Relaxed structures from a DFT study of Ni substituting for Al at the coincidence interface of RuAl(110) with O-terminated α-quartz SiO2(0001)

They can include metastable forms and reference structures, such as a clean host or a free molecule. Learned potentials proposed many of the starting structures, and made any amorphous part.

A periodic cell (Al65NiO72Ru66Si30, net moment 1.6 μB), relaxed in r2SCAN with the first 38 atoms held:
234
Lattice="0 8.4365 0 -14.9137 0 0 -0.4803 -0.4658 24.4985" pbc="T T T"
Si -7.204 1.386 21.048
Si -12.244 1.448 21.085
Si -4.684 5.603 21.059
Si -9.737 5.685 21.062
Si -2.287 1.564 21.209
Si -14.626 5.866 21.15
O -5.94 1.934 21.897
O -3.353 5.96 21.913
O -13.342 0.714 22.037
O -10.944 1.733 22.004
O -10.786 4.905 22.041
O -5.75 5.009 22.131
O -13.321 6.007 22.081
O -8.534 6.11 22.073
O -8.107 0.61 22.187
O -1.005 1.626 22.215
O -3.445 1.168 22.319
O -0.766 5.387 22.341
Al -2.356 5.418 23.339
Al -5.171 1.172 23.378
Al -14.395 1.254 23.397
Ru -10.044 3.383 23.498
Ru -6.549 3.363 23.513
Al -11.093 0.989 23.643
Al -8.234 5.227 23.639
Al -11.251 5.661 23.627
Ru -9.485 7.542 23.556
Ru -12.856 7.611 23.581
Ru -3.693 7.573 23.608
Al -8.305 1.555 23.715
Ru -0.801 3.388 23.709
Al -14.129 5.356 23.68
Ru -6.838 7.683 23.672
Al -2.236 1.227 23.808
Ru -3.743 3.349 23.796
Al -5.337 5.646 23.759
Ru -0.823 7.485 23.801
Ru -12.723 3.238 23.884
Ru -6.243 1.714 1.102
Ru -12.247 1.819 1.054
Ru -3.241 5.907 1.109
Ru -9.246 5.956 1.141
Ru -0.345 6.009 1.146
Ru -9.262 1.724 1.184
Ru -0.248 1.699 1.197
Ru -3.342 1.762 1.181
Al -7.77 3.841 1.167
Al -4.849 3.868 1.248
Ru -12.218 5.904 1.167
Ru -6.304 5.965 1.179
Al -10.741 8.047 1.158
Al -4.76 8.051 1.201
Al -1.74 3.818 1.298
Al -13.836 3.888 1.336
Al -10.623 3.866 1.322
Al -13.647 8.057 1.26
Al -7.783 8.064 1.261
Al -1.864 8.104 1.276
Al -13.691 1.726 3.323
Al -10.76 1.741 3.317
Al -7.738 1.716 3.291
Al -4.817 1.741 3.304
Al -1.793 1.724 3.296
Ru -12.233 3.841 3.337
Ru -3.295 3.833 3.313
Ru -6.296 3.853 3.298
Al -10.726 5.935 3.317
Al -4.756 5.944 3.27
Al -13.729 5.952 3.318
Al -7.791 5.964 3.307
Al -1.803 5.955 3.312
Ru -12.203 8.049 3.31
Ru -9.27 8.064 3.317
Ru -6.265 8.05 3.32
Ru -3.309 8.065 3.308
Ru -0.292 8.056 3.303
Ru -9.218 3.824 3.358
Ru -0.31 3.837 3.382
Ru -6.27 1.73 5.429
Ru -3.298 1.737 5.391
Ru -0.288 1.731 5.423
Al -10.777 3.831 5.431
Al -7.716 3.843 5.442
Al -4.797 3.85 5.392
Al -1.827 3.841 5.438
Ru -0.313 5.946 5.436
Ru -6.264 5.965 5.397
Ru -3.283 5.959 5.405
Al -13.747 8.045 5.403
Al -10.701 8.056 5.441
Al -7.795 8.063 5.426
Al -4.766 8.067 5.423
Al -1.785 8.069 5.381
Ru -12.24 1.695 5.468
Ru -9.248 1.747 5.456
Al -13.678 3.841 5.462
Ru -9.254 5.927 5.459
Ru -12.227 5.961 5.465
Al -10.779 1.714 7.523
Al -7.741 1.714 7.526
Al -4.745 1.741 7.527
Al -1.814 1.754 7.452
Ru -0.308 3.837 7.514
Ru -3.356 3.861 7.51
Al -13.76 5.91 7.521
Al -10.744 5.932 7.535
Al -7.737 5.97 7.468
Al -4.765 5.98 7.465
Ru -6.29 8.081 7.513
Ru -3.221 8.071 7.49
Al -13.729 1.752 7.566
Ru -9.218 3.826 7.599
Ru -6.281 3.84 7.612
Al -1.804 5.956 7.562
Ru -12.265 8.036 7.564
Ru -0.279 8.061 7.574
Ru -12.157 3.816 7.704
Ru -9.286 8.059 7.745
Al -4.722 8.196 9.42
Al -1.862 3.966 9.452
Ru -9.303 1.648 9.595
Al -13.934 3.814 9.627
Ru -9.184 6.006 9.588
Ru -6.258 5.996 9.569
Ru -0.414 1.713 9.671
Ru -6.24 1.767 9.695
Al -4.761 3.843 9.706
Ru -7.826 3.871 9.703
Ru -12.312 5.833 9.669
Ru -13.649 8.027 9.683
Al -1.796 7.997 9.667
Ni -7.557 8.081 9.745
Ru -3.142 1.787 9.753
Ru -0.302 5.947 9.789
Ru -3.408 6.021 9.759
Ru -11.045 8.039 9.771
Ru -12.276 1.772 9.852
Ru -10.409 3.86 9.853
Ru -9.294 7.926 11.412
Al -7.807 1.741 11.524
Ru -12.215 3.593 11.495
Al -10.804 5.917 11.628
Al -4.895 6.723 11.591
Al -4.674 1.578 11.696
Al -1.477 2.596 11.729
Al -1.976 5.665 11.724
Al -7.61 5.984 11.729
Al -14.078 1.094 11.773
Al -13.6 6.276 11.929
Al -10.481 1.834 11.971
O -4.662 -0.026 12.637
O -2.266 3.988 12.654
O -7.667 4.598 12.778
O -14.471 8.014 12.804
O -8.902 2.379 12.887
O -13.547 4.632 12.859
O -11.971 6.63 12.939
O -6.29 6.694 12.873
O -10.452 0.364 13.045
O -14.928 2.37 12.963
O -4.548 2.671 13.053
O -1.808 6.646 13.142
Si -3.479 3.614 13.745
Si -8.399 3.649 13.794
Si -0.821 7.671 13.838
Si -5.718 7.909 13.799
Si -14.078 3.479 13.87
Si -11.245 7.709 13.933
O -1.676 0.526 14.346
O -6.807 0.555 14.289
O -4.184 4.953 14.314
O -9.642 4.39 14.54
O -12.933 2.667 14.712
O -12.347 0.086 14.787
O -7.415 3.035 14.936
O -14.987 4.306 14.919
O -10.222 6.938 14.93
O -2.735 2.868 14.971
O -15.041 6.996 15.135
O -4.972 7.312 15.096
Si -7.076 1.584 15.546
Si -12.348 1.459 15.639
Si -2.116 1.509 15.56
Si -9.672 5.591 15.636
Si -4.48 5.859 15.625
Si -14.663 5.604 15.835
O -10.843 1.761 16.153
O -13.095 5.662 16.212
O -8.176 5.826 16.208
O -8.312 1.056 16.448
O -5.726 1.689 16.413
O -0.802 1.887 16.405
O -3.1 6.043 16.435
O -3.206 0.86 16.564
O -5.627 5.228 16.581
O -13.266 1.199 16.937
O -10.628 5.161 16.866
Si -9.707 1.325 17.236
O -0.608 5.437 17.181
Si -7.064 5.411 17.319
Si -4.564 1.142 17.392
Si -12.103 5.421 17.464
Si -14.732 1.384 17.569
Si -2.146 5.546 17.633
O -10.111 -0.042 18.015
O -4.999 -0.248 18.072
O -7.466 4.041 18.085
O -2.606 4.088 18.12
O -0.371 -0.003 18.179
O -9.561 2.519 18.313
O -12.603 4.121 18.281
O -6.997 6.581 18.434
O -12.09 6.708 18.44
O -4.344 2.219 18.581
O -14.662 2.494 18.737
O -2.196 6.611 18.847
Si -8.566 3.482 19.148
Si -6.03 7.63 19.184
Si -11.09 7.769 19.151
Si -3.543 3.439 19.251
Si -13.638 3.56 19.385
Si -1.23 7.785 19.379
O -6.891 0.394 19.813
O -11.957 0.532 19.788
O -4.533 4.553 19.837
O -9.345 4.719 19.822
O -14.523 4.759 19.999
O -2.176 0.449 20.069
O -10.295 7.033 20.347
O -7.914 2.658 20.361
O -5.216 6.968 20.394
O -2.615 2.957 20.493
O -15.123 7.243 20.502
O -12.827 2.867 20.583

A periodic cell (Al65NiO72Ru66Si30, net moment 0.3 μB), relaxed in r2SCAN with the first 38 atoms held:
234
Lattice="0 8.4365 0 -14.9137 0 0 -0.4803 -0.4658 24.4985" pbc="T T T"
Si -7.204 1.386 21.048
Si -12.244 1.448 21.085
Si -4.684 5.603 21.059
Si -9.737 5.685 21.062
Si -2.287 1.564 21.209
Si -14.626 5.866 21.15
O -5.94 1.934 21.897
O -3.353 5.96 21.913
O -13.342 0.714 22.037
O -10.944 1.733 22.004
O -10.786 4.905 22.041
O -5.75 5.009 22.131
O -13.321 6.007 22.081
O -8.534 6.11 22.073
O -8.107 0.61 22.187
O -1.005 1.626 22.215
O -3.445 1.168 22.319
O -0.766 5.387 22.341
Al -2.356 5.418 23.339
Al -5.171 1.172 23.378
Al -14.395 1.254 23.397
Ru -10.044 3.383 23.498
Ru -6.549 3.363 23.513
Al -11.093 0.989 23.643
Al -8.234 5.227 23.639
Al -11.251 5.661 23.627
Ru -9.485 7.542 23.556
Ru -12.856 7.611 23.581
Ru -3.693 7.573 23.608
Al -8.305 1.555 23.715
Ru -0.801 3.388 23.709
Al -14.129 5.356 23.68
Ru -6.838 7.683 23.672
Al -2.236 1.227 23.808
Ru -3.743 3.349 23.796
Al -5.337 5.646 23.759
Ru -0.823 7.485 23.801
Ru -12.723 3.238 23.884
Ru -6.242 1.717 1.104
Ru -12.248 1.821 1.054
Ru -3.243 5.912 1.111
Ru -9.246 5.958 1.141
Ru -0.344 6.01 1.147
Ru -9.262 1.726 1.183
Ru -0.249 1.7 1.198
Ru -3.341 1.761 1.184
Al -7.767 3.842 1.165
Al -4.846 3.87 1.247
Ru -12.217 5.906 1.167
Ru -6.303 5.966 1.179
Al -10.74 8.049 1.156
Al -4.762 8.054 1.201
Al -1.743 3.82 1.296
Al -13.837 3.889 1.336
Al -10.623 3.868 1.32
Al -13.648 8.06 1.256
Al -7.78 8.067 1.259
Al -1.866 8.106 1.275
Al -13.693 1.731 3.325
Al -10.757 1.742 3.316
Al -7.737 1.719 3.291
Al -4.816 1.744 3.308
Al -1.794 1.73 3.3
Ru -12.23 3.844 3.337
Ru -3.294 3.838 3.314
Ru -6.294 3.857 3.293
Al -10.724 5.94 3.32
Al -4.757 5.948 3.271
Al -13.726 5.957 3.319
Al -7.79 5.968 3.31
Al -1.802 5.958 3.311
Ru -12.206 8.054 3.302
Ru -9.267 8.067 3.311
Ru -6.263 8.055 3.322
Ru -3.308 8.069 3.308
Ru -0.294 8.061 3.298
Ru -9.217 3.827 3.351
Ru -0.31 3.842 3.385
Ru -6.271 1.738 5.432
Ru -3.296 1.734 5.4
Ru -0.287 1.731 5.431
Al -10.776 3.835 5.428
Al -7.717 3.846 5.433
Al -1.825 3.847 5.438
Al -4.789 3.852 5.387
Ru -6.262 5.961 5.399
Ru -3.281 5.971 5.405
Ru -0.311 5.96 5.434
Al -13.748 8.051 5.391
Al -10.71 8.059 5.418
Al -7.787 8.065 5.421
Al -4.77 8.071 5.427
Al -1.781 8.074 5.382
Ru -12.239 1.702 5.466
Ru -9.249 1.75 5.457
Al -13.678 3.846 5.457
Ru -9.253 5.929 5.464
Ru -12.225 5.965 5.468
Al -10.785 1.719 7.535
Al -7.743 1.706 7.537
Al -4.739 1.743 7.533
Al -1.809 1.775 7.463
Ru -0.298 3.847 7.513
Ru -3.355 3.866 7.515
Al -13.759 5.914 7.514
Al -7.729 5.988 7.486
Al -4.757 5.987 7.462
Ru -6.265 8.085 7.514
Ru -3.177 8.074 7.517
Al -13.724 1.764 7.558
Ru -9.213 3.829 7.585
Ru -6.286 3.837 7.589
Al -10.745 5.934 7.556
Al -1.801 5.951 7.552
Ru -12.289 8.037 7.551
Ru -0.303 8.066 7.629
Ru -12.155 3.823 7.704
Ru -9.332 8.06 7.652
Al -1.847 3.951 9.449
Al -4.674 8.196 9.434
Ru -9.299 1.658 9.615
Al -13.934 3.834 9.626
Ru -9.165 6.024 9.62
Ru -6.209 5.954 9.596
Ru -0.392 1.725 9.652
Ru -6.214 1.786 9.719
Ru -3.135 1.783 9.745
Al -4.743 3.84 9.697
Ru -7.822 3.883 9.684
Ru -12.335 5.846 9.679
Ru -3.372 6.027 9.734
Ru -13.665 8.038 9.67
Ru -11.017 8.053 9.736
Al -7.556 8.091 9.665
Ni -1.78 8.055 9.698
Ru -10.4 3.876 9.835
Ru -0.321 5.974 9.762
Ru -12.292 1.777 9.866
Al -7.801 1.85 11.527
Ru -12.22 3.598 11.485
Ru -9.283 7.886 11.47
Al -10.825 5.924 11.63
Al -4.87 6.721 11.597
Al -4.641 1.568 11.709
Al -1.52 2.555 11.713
Al -1.976 5.67 11.713
Al -14.108 1.09 11.773
Al -7.584 5.946 11.75
Al -13.605 6.286 11.931
Al -10.486 1.823 11.97
O -4.642 -0.036 12.649
O -2.268 3.984 12.639
O -13.564 4.632 12.843
O -7.629 4.573 12.815
O -14.479 7.995 12.797
O -8.915 2.395 12.896
O -11.98 6.641 12.945
O -6.279 6.695 12.877
O -14.94 2.36 12.96
O -10.455 0.383 13.075
O -4.542 2.663 13.067
O -1.812 6.632 13.143
Si -3.47 3.615 13.744
Si -8.406 3.649 13.822
Si -0.829 7.662 13.837
Si -5.71 7.908 13.805
Si -14.088 3.474 13.858
Si -11.254 7.719 13.943
O -1.681 0.519 14.344
O -6.8 0.555 14.293
O -4.178 4.954 14.313
O -9.65 4.406 14.545
O -12.935 2.67 14.7
O -12.365 0.087 14.796
O -14.988 4.303 14.914
O -10.234 6.948 14.944
O -2.721 2.873 14.969
O -7.441 3.022 14.969
O -15.046 6.991 15.135
O -4.971 7.31 15.105
Si -12.351 1.468 15.637
Si -2.114 1.508 15.557
Si -7.081 1.569 15.559
Si -9.678 5.603 15.647
Si -4.479 5.854 15.627
Si -14.663 5.599 15.833
O -10.84 1.761 16.145
O -13.096 5.659 16.21
O -8.178 5.831 16.213
O -5.73 1.683 16.423
O -0.797 1.88 16.401
O -3.101 6.039 16.439
O -8.314 1.029 16.457
O -3.206 0.864 16.562
O -5.629 5.221 16.578
O -13.26 1.217 16.943
O -10.629 5.167 16.877
Si -9.712 1.317 17.234
O -0.607 5.43 17.18
Si -7.064 5.411 17.32
Si -4.562 1.14 17.396
Si -12.109 5.42 17.466
Si -14.73 1.386 17.57
Si -2.143 5.543 17.634
O -10.125 -0.047 18.012
O -4.991 -0.25 18.078
O -7.468 4.042 18.085
O -2.602 4.086 18.124
O -0.365 -0.004 18.18
O -9.561 2.513 18.31
O -12.608 4.118 18.28
O -6.992 6.58 18.435
O -12.103 6.705 18.446
O -4.343 2.219 18.584
O -14.67 2.495 18.74
O -2.191 6.611 18.847
Si -8.568 3.479 19.147
Si -6.027 7.63 19.186
Si -11.098 7.765 19.152
Si -3.542 3.439 19.253
Si -13.642 3.559 19.386
Si -1.226 7.786 19.379
O -6.89 0.395 19.813
O -11.961 0.53 19.789
O -4.533 4.555 19.836
O -9.347 4.716 19.822
O -14.524 4.759 19.999
O -2.173 0.451 20.067
O -10.298 7.031 20.346
O -7.916 2.656 20.361
O -5.216 6.97 20.398
O -2.616 2.959 20.497
O -15.122 7.244 20.504
O -12.829 2.867 20.582
